1. Ru60W15N25 (amorphous), quenched from the melt, no thermal motion: PBEsol + Kubo-Greenwood (remark: the same calculation in r2SCAN missed its lab check on glasses; a learned potential made the glass) ρ_res 138 μΩ-cm